rev-vdW-DF2 predicts that Mo((CH3)3CN)2Cl2 adsorbed on Mo(110) precovered with 11.4 H per nm² (supercell area of 1.75 nm²) has a longest Mo-Cl bond length in the adsorbate of 2.72 Å.